Simulation summary

## BiSbTe3, free-standing 2D crystal
PBE+D3 results
VBM depth below vacuum: 4.40 eV